- amorphous gallium zinc oxide with an atomic Ga:Zn ratio of 5:1, O atom (neighbours Ga at 1.88 Å (which has 4 O), Ga at 1.90 Å (5 O), Ga at 1.91 Å (4 O); 2.16 Å from the defect) at an O vacancy (charge +2; the missing O was bonded to 2 Ga and 1 Zn; nearest metals Ga at 2.1 Å, Ga at 2.5 Å, Zn at 2.6 Å, Ga at 2.9 Å and Ga at 3.3 Å): r2SCAN ΔSCF (remark: not checked against measurements; a learned potential made the glass; includes a lasting rearrangement of the glass; without the cell's charged background, about 0.2 eV higher per unit of positive charge) XPS chemical shift ΔE_b of the O 1s level relative to its mean in the defect-free film 0.88 eV
- GeO₂ layer on the (001) surface of germanium, O atom (bonded to 2 Ge at 1.73 to 1.75 Å with an angle of 129°; 2.7 Å from the defect's centre; 4.0 Å into the amorphous GeO2 from the interface) at an O vacancy (charge 0; 1.5 Å into the amorphous GeO2 from the interface) in a stack: HSE06 ΔSCF (remark: atoms' shifts narrowly missed their lab check; one small model of the interface) ΔE_B(O 1s) referenced to the average line position inside the a-GeO₂ layer without the defect -0.53 eV
- amorphous indium zinc oxide with an atomic In:Zn ratio of 2:1, O atom (neighbours Zn at 1.94 Å (which has 4 O), In at 2.05 Å (4 O), In at 2.10 Å (5 O); 3.28 Å from the defect) at an O vacancy holding one H (charge +1; as H on metal; the missing O was bonded to 1 In and 2 Zn; nearest metals Zn at 1.9 Å, In at 1.9 Å, Zn at 2.4 Å, In at 3.4 Å and In at 3.5 Å): LAK ΔSCF on r2SCAN geometries (remark: not checked against measurements; a learned potential made the glass; without the cell's charged background, about 0.2 eV higher per unit of positive charge) XPS chemical shift ΔE_b of the O 1s level relative to its mean in the defect-free film -0.19 eV
- HfO₂/SiO₂ dielectric stack on the (001) surface of Si₀.₇₅Ge₀.₂₅ constrained in plane to the Si lattice constant, O atom (bonded to 2 Si at 1.65 to 1.67 Å with an angle of 138°; 2.4 Å from the defect's centre; 0.1 Å into the Si0.75Ge0.25 from the Si0.75Ge0.25/SiO2 interface at the channel's upper face) at a Si dangling bond (backed by one Ge, one O and one Si) with added Br (charge 0; 0.2 Å into the Si0.75Ge0.25 from the Si0.75Ge0.25/SiO2 interface at the channel's upper face) in a stack: HSE06 ΔSCF (remark: atoms' shifts narrowly missed their lab check; one small model of the interface; the alloy is an ordered stand-in; includes this model's interface dipole) O 1s core-level shift relative to the mean binding energy inside the defect-free amorphous SiO₂ on the channel's upper face -0.85 eV
- NH₂-terminated AlN(0001) with NH₃ replacing NH₂ on one in four of the top Al atoms, O atom (in CO2; bonded to C; accepting an H bond from N) of reacted CO2 (turned into CH2NO2 (with NH2 from the slab, on Al)), coverage 1.00 per nm²: HSE06 ΔSCF on r2SCAN+rVV10 geometries (remark: not checked against measurements; the slab has an unscreened polarization field; other products may be lower) O 1s BE shift (reference: O attached to C in CO₂ vapor) -6.01 eV
- SiO2 on Si(110), O atom (bonded to 2 Si at 1.63 to 1.65 Å with an angle of 124°; 2.6 Å from the defect's centre; 5.9 Å into the amorphous SiO2 from the interface) at an O vacancy (charge 0; 3.4 Å into the amorphous SiO2 from the interface) in a stack: HSE06 ΔSCF (remark: atoms' shifts narrowly missed their lab check; one small model of the interface) ΔE_B(O 1s) referenced to the average line position inside the a-SiO₂ layer without the defect -0.27 eV
- amorphous indium zinc oxide with an atomic In:Zn ratio of 1:2, O atom (neighbours Zn at 1.95 Å (which has 4 O), Zn at 1.96 Å (4 O), In at 2.09 Å (5 O), Zn at 2.14 Å (4 O)), defect-free, quenched sample 7: HSE06 ΔSCF on r2SCAN geometries (remark: not checked against measurements; a learned potential made the glass) XPS chemical shift ΔE_b of the O 1s level relative to its mean in the defect-free film 0.27 eV
- HZO (space group Pc), defect pair of a Ta-for-Hf substitution and a La-for-Hf substitution, polar orthorhombic phase, Hf and Zr in alternate (001) planes, charge -2, atom: O with 1 Ta at 2.06 Å, 2 Zr at 2.09 to 2.33 Å, 1 La at 2.29 Å and 2 O at 2.36 to 2.40 Å, 2.1 Å from the defect: HSE06 ΔSCF on r2SCAN geometries (remark: such values missed their lab check; the ground state's spin is unsure) O 1s core-level shift relative to the same site in the perfect crystal -0.22 eV, O 1s core-level shift with respect to the site-averaged pristine bulk value -0.46 eV
- amorphous Al2O3 on β-Ga2O3(-201), O atom (bonded to 3 Ga at 1.86 to 1.95 Å; 2.5 Å from the defect's centre; 6.0 Å into the β-Ga2O3 from the other interface) at an O vacancy (charge 0; 6.0 Å into the β-Ga2O3 from the interface) in a stack: PBEsol ΔSCF on HSE06 geometries (remark: atoms' shifts narrowly missed their lab check; one small model of the interface; the glass has partly ordered) shift in O 1s binding energy relative to the average O 1s line in pristine β-Ga₂O₃ 0.08 eV, initial-state part of the O 1s shift (relative to the mean line inside the β-Ga2O3 without the defect) 0.15 eV, final-state (screening) part of the O 1s shift (relative to the mean line inside the β-Ga2O3 without the defect) -0.07 eV
- interface model of monoclinic HfO₂(001) on a-SiO₂, O atom (bonded to 2 Hf at 1.95 to 1.97 Å with an angle of 112°; 4.5 Å from the defect's centre; 0.3 Å into the monoclinic HfO2 from the interface) at interstitial H (charge -1; 4.1 Å into the amorphous SiO2 from the interface) in a stack: r2SCAN ΔSCF on HSE06 geometries (remark: atoms' shifts narrowly missed their lab check; one small model of the interface) O 1s BE shift vs. the mean BE inside defect-free m-HfO₂ -1.40 eV
- Al₂O₃/Al₀.₂₅Ga₀.₇₅N(0001) interface, O atom (bonded to 3 Al at 1.73 to 1.94 Å; 1.9 Å from the defect's centre; 4.2 Å into the amorphous Al2O3 from the interface at the Ga face (0001) of Al0.25Ga0.75N) at an O vacancy (charge 0; 2.7 Å into the amorphous Al2O3 from the interface at the Ga face (0001) of Al0.25Ga0.75N) in a stack: HSE06 ΔSCF (remark: atoms' shifts narrowly missed their lab check; one small model of the interface; the glass has partly ordered; atoms move off their sites) defect-induced shift in the O 1s binding energy of the same atom 0.77 eV
- clean (100) surface of TiN, O atom (bonded to C and Si, and to Ti of the surface; O-C 1.41 Å, O-Si 1.83 Å, O-surface Ti 2.07 Å; one of 2 alike) of intact adsorbed Si(nPr)(OMe)3, coverage 0.56 per nm²: RPBE ΔSCF on r2SCAN+rVV10 geometries (remark: not checked against measurements; the hole is probably overscreened in this small cell) core-level O 1s binding-energy shift (relative to O bonded to C and Si in gaseous Si(nPr)(OMe)3, after adding the adsorbate-free surface's work function) -2.43 eV